First-principles data

tetragonal Co2KSe2 (No. 139) was studied in r²SCAN (remark: doubtful: it relaxed to a cell whose proportions differ from the given one's by over 8%), where its net moment equals 0.99 μB/atom.
The (0 0 1) facet of tetragonal Fe4Si2Zr (No. 136) (t_film = 9.2 Å) was studied in GGA-PBEsol, where its net moment equals 0.84 μB/atom.
Within GGA-PBEsol, the (1 1 0) facet of cubic AgCd2Ce (No. 225) (t_film = 5.0 Å) is found to have a net moment of 0.27 μB/atom.
The (1 0 0) facet of monoclinic BiBrMnS2 (No. 12) (t_film = 18.7 Å) was studied in GGA-PBEsol (remark: not the ground state), where its net moment equals 0.98 μB/atom.
The (1 1 0) facet of cubic Cu2GaMn (No. 225) (t_film = 8.3 Å) was studied in r²SCAN, where its net moment equals 1.03 μB/atom.
hexagonal Cd2Ho (No. 191) was studied in GGA-PBEsol, where its net moment equals 1.22 μB/atom.
Within r²SCAN, the (1 0 0) facet of tetragonal Co5Ir4 (No. 139) (t_film = 7.7 Å) is found to have a net moment of 1.32 μB/atom.
The (0001) facet of hexagonal CrRu3 (No. 194) (t_film = 6.3 Å) was studied in LDA+SOC, where its net moment equals 0.12 μB/atom.
trigonal AgCo (No. 164) was studied in GGA-PBEsol, where its net moment equals 0.86 μB/atom.
Within r2SCAN+rVV10, the (0 0 1) facet of tetragonal FeTi2 (No. 139) (t_film = 9.4 Å) (remark: doubtful) is found to have a net moment of 0.02 μB/atom.
The (11-20) facet of trigonal Co3NiRu2 (No. 156) (t_film = 6.5 Å) was studied in HSE (remark: doubtful: the cells may be in different spin or electronic states, so their differences needn't come from the stated change), where its net moment equals 1.29 μB/atom.
The (1 0 0) facet of tetragonal FeHf4 (No. 87) (t_film = 3.8 Å) was studied in r²SCAN, where its net moment equals 0.29 μB/atom.
Within HSE, the (1 0 0) facet of tetragonal CaCoGe2Pd (No. 119) (t_film = 6.1 Å) (remark: doubtful) is found to have a net moment of 0.32 μB/atom.
The (100) surface of MnFe7 (Cmmm) (6.9 Å film) was studied in HSE12s, where its net moment equals 3.17 μB/atom.
Within GGA-PBEsol, tetragonal GdOs2Si2 (No. 139) is found to have a net moment of 1.41 μB/atom.
The (0 1 0) facet of monoclinic O3SrV (No. 11) (t_film = 5.9 Å) was studied in HLE17, where its net moment equals 0.20 μB/atom.
tetragonal Al3CoPd2 (No. 123) was studied in GGA-PBEsol, where its net moment equals 0.06 μB/atom.
The (0 1 0) facet of monoclinic BaCrCuTe3 (No. 11) (t_film = 6.3 Å) was studied in optB88-vdW, where its net moment equals 0.50 μB/atom.
The (110) surface of Hf3MnIr2 (P4/mmm) (6.9 Å film) was studied in HSE03, where its net moment equals 0.45 μB/atom.
The (10-10) facet of hexagonal Fe6Ge2P (No. 189) (t_film = 16.4 Å) was studied in GGA-PBEsol, where its net moment equals 1.30 μB/atom.
The (1 0 0) facet of monoclinic FePd6Zn5 (No. 12) (t_film = 19.6 Å) was studied in HSE, where its net moment equals 0.32 μB/atom.
Within WC, cubic AsMnRu2 (No. 225) is found to have a net moment of 0.99 μB/atom.
Within r²SCAN, a (101)-oriented film of GaPt3 (about 9 Å thick, with nickel in place of the outermost platinum) is found to have a net moment of 0.26 μB/atom.
Within GGA-PBEsol, the (110) surface of Co2Pt (I4/mmm) (5.6 Å film) is found to have a net moment of 1.37 μB/atom.
The (10-10) facet of hexagonal Ni5Pd (No. 189) (t_film = 3.8 Å) was studied in HSE, where its net moment equals 0.88 μB/atom.
Within N12, Co2TeO3Cl2 (P21/m) is found to have a net moment of 0.75 μB/atom.
orthorhombic Co2MnSn3 (No. 65) was studied in rMS-RPBEl, where its net moment equals 0.65 μB/atom.
The (1 0 0) facet of trirutile-type NiO6Sb2 (t_film = 4.7 Å) was studied in HSE, where its net moment equals 0.22 μB/atom.
Within HSE, the (1 0 0) facet of tetragonal Fe2GaNi (No. 139) (t_film = 6.9 Å) is found to have a net moment of 1.64 μB/atom.
The (0 0 1) facet of monoclinic NiO3Si (No. 15) (t_film = 7.3 Å) was studied in GGA-PBEsol, where its net moment equals 0.40 μB/atom.
Within GGA-PBEsol, tetragonal CoCu2Sc3 (No. 123) is found to have a net moment of 0.07 μB/atom.
Within HSE, monoclinic Fe9Ge (No. 12) is found to have a net moment of 2.48 μB/atom.